Calculated properties

DFT-r2SCAN gives Al4 Au3 Ca2 Pd1 (space group P4̄m2, no. 115) (remark: metallic, and in good metals electrons carry most of the heat) a Pugh's ductility index (B/G) of 3.79, a longitudinal speed of sound of 4.02 km/s, a speed of sound (transverse waves) of 1.78 km/s, an average elastic wave velocity v_m of 2.00 km/s, a Debye temperature of 221 K and a κ_min of 0.58 W m-1 K-1. DFT-r2SCAN predicts that Sc4BBr5 (space group C2/m) has an absorptive part of the interband relative permittivity at 0.5 eV of 5.1, an absorptive part of the interband relative permittivity at 0.75 eV of 0.40, an absorptive part of the interband relative permittivity at 1 eV of 0.60, an absorptive part of the interband relative permittivity at 1.25 eV of 0.77, an absorptive part of the interband relative permittivity at 1.5 eV of 3.0 and an absorptive part of the interband relative permittivity at 2 eV of 5.6. r²SCAN + SOC gives 8H-cadmium iodide (space group P3m1, no. 156) a VB spin splitting of 0.00 meV, a conduction band spin-splitting energy of 4 meV and a coefficient α of the linear-in-k spin splitting in the conduction band of 0.07 eV Å. r²SCAN+rVV10 gives Ag2SbBr6 (space group Pnnm) a bare plasma frequency ω_pl of 1.07 eV, a r.m.s. Fermi speed of 1.20 ×10⁵ m/s, a ρλ of 54.8 ×10⁻¹⁶ Ω m², a lowest free-carrier plasma energy of 0.87 eV, an ω_p,max of 1.16 eV and a best-axis ρλ of 45.3 ×10⁻¹⁶ Ω m². r²SCAN+rVV10 shifted to the HSE06 gap gives CuC4N10H10Cl2 (space group P-1) a RI at 589 nm (vibration direction 44° from b) of 1.61, a principal refractive index at 589 nm (45° from a) of 1.82 and a RI at 589 nm (11° from the c axis) of 1.84. DFT-r2SCAN predicts that Ge2 Ir1 Rh1 Zn4 (space group P6̄m2, no. 187) has a N(E_F) with SOC of 0.18 per eV per atom. r²SCAN+U gives terbium chromate(V) (space group I4₁22, no. 98) (remark: 4f levels left out) a calculated min. direct gap of 0.61 eV. DFT-r2SCAN gives Al2MoO6 (space group P42/mnm) an electric field gradient (EFG) V_zz at aluminum nuclei of 0.45 ×10²¹ V/m², a η_Q(Al) of 0.22, an absolute value of eQV_zz/h at the aluminum nucleus of 1.58 MHz, a highest Al NQR frequency of 0.470 MHz, an electric field gradient (EFG) V_zz at molybdenum nuclei of -3.99 ×10²¹ V/m² and a η_Q(Mo) of 0.92. r²SCAN+U predicts that PbMn7O12 (space group Im-3) has a d ln M/d ln V of 0.37 and a bulk modulus under hydrostatic loading of 195 GPa. DFT-r2SCAN predicts that As4 Sc1 Y2 Zr1 (space group P2/m, no. 10) has an elastic modulus c46 of 21.7 GPa. DFT-r2SCAN predicts that Cs3KTc2O8 (space group C2/m) has a Cs 5p electron count per atom (filled states) of 5.9, a barycentre of the filled part of the Cs 5p band referenced to the valence band edge E_v of -9.31 eV, a K 3p electron count per atom (filled states) of 5.9, a barycentre of the filled part of the K 3p band referenced to the valence band edge E_v of -14.23 eV, a Tc 4d electron count per atom (filled states) of 4.5 and a barycentre of the filled part of the Tc 4d band referenced to the valence band edge E_v of -6.63 eV. r²SCAN+rVV10 predicts that C₁₄H₁₂S₆ (space group C2/c, no. 15) has an average electron effective mass of 7.00 mₑ. DFT-r2SCAN predicts that Ba1 O6 Rh2 (space group P3̄1m, no. 162) has a magnetic moment per atom of 0.00 μB/atom. r²SCAN+rVV10 gives Bi2 La3 S1 (space group P3̄m1, no. 164) an unscreened Drude plasma frequency ħω_p of 2.67 eV, a smallest eigenvalue of the unscreened plasma frequency tensor of 2.07 eV, a ħω of the lowest plasmon of 11.16 eV, an onset of interband transitions of 0.34 eV, a solar energy absorption of an opaque layer of 64 % and a light transmittance τ_v of a 10 nm layer of 41 %. DFT-r2SCAN predicts that Fe1 Sc4 Se1 (space group Pnma, no. 62) has a calculated electronic band gap of 0.00 eV. DFT-r2SCAN gives La2YCu2Ga2 (space group R-3m) an electric field gradient (EFG) V_zz at copper nuclei of 5.32 ×10²¹ V/m², a η_Q(Cu) of 0.00, an absolute value of eQV_zz/h at the copper nucleus of 28.3 MHz, a highest Cu NQR frequency of 14.1 MHz, an electric field gradient (EFG) V_zz at gallium nuclei of 6.10 ×10²¹ V/m² and a η_Q(Ga) of 0.00. DFT-HSE06 gives SrBiRhO6 (space group P-31c) a VB effective density of states at room temperature of 4.4e+20 per cm³. DFT-r2SCAN predicts that GdRu2Si2 (space group I4/mmm) has a spectral reflectance R(λ) at 450 nm of 39 %, a spectral reflectance R(λ) at 550 nm of 49 %, a spectral reflectance R(λ) at 633 nm of 46 % and a spectral reflectance R(λ) at 650 nm of 46 %. DFT-r2SCAN gives Mn1 Mo3 V6 (space group P2₁/m, no. 11) a ⟨q_Bader⟩(V) of 0.50 e, a ⟨q_Bader⟩(Mo) of -0.77 e and a ⟨q_Bader⟩(Mn) of -0.66 e. DFT-r2SCAN gives Gd1 Na1 O6 Ti2 (space group Pmn2₁, no. 31) an average electron effective mass of 1.20 mₑ. DFT-r2SCAN gives MgCu4Sb2 (space group P42/mnm) an absorptive part of the interband relative permittivity at 3 eV of 16 and an absorptive part of the interband relative permittivity at 5 eV of 7.1. DFT-r2SCAN gives Al3 Co1 Ge2 Zr3 (space group P6̄2m, no. 189) an unscreened Drude plasma frequency ħω_p of 2.79 eV, a smallest eigenvalue of the unscreened plasma frequency tensor of 2.71 eV, a ħω of the lowest plasmon of 17.22 eV, a solar energy absorption of an opaque layer of 48 %, a light transmittance τ_v of a 10 nm layer of 22 % and a hyperbolic bandwidth of 0.00 eV. r²SCAN+rVV10 gives Sc1 Te1 Y2 (space group Amm2, no. 38) a bare plasma frequency ω_pl of 1.92 eV, a r.m.s. Fermi speed of 3.05 ×10⁵ m/s, a ρλ of 42.3 ×10⁻¹⁶ Ω m², a lowest free-carrier plasma energy of 1.10 eV, an ω_p,max of 2.81 eV and a best-axis ρλ of 20.1 ×10⁻¹⁶ Ω m². DFT-r2SCAN predicts that Ga3 Mn1 Sr1 (space group I4̄m2, no. 119) has an electric field gradient (EFG) V_zz at strontium nuclei of 1.85 ×10²¹ V/m², a η_Q(Sr) of 0.00, an absolute value of eQV_zz/h at the strontium nucleus of 13.7 MHz, a highest Sr NQR frequency of 2.28 MHz, an electric field gradient (EFG) V_zz at manganese nuclei of -3.09 ×10²¹ V/m² and a η_Q(Mn) of 0.00.